rutile SnO2 in P42/mnm, Pt on Sn's site, charge +1, spin 1/2, about D2h symmetry, nucleus: Sn with 6 O at 2.06 to 2.07 Å, 4.77 Å from the atom with the most spin, mean of 4 alike
functional: r2SCAN on HSE06 geometries
remark: the isotropic part lacks core polarization
isotropic ¹¹⁹Sn hyperfine coupling a: 4.13 MHz
axial ¹¹⁹Sn hyperfine coupling b (A∥ = a + 2b): -0.34 MHz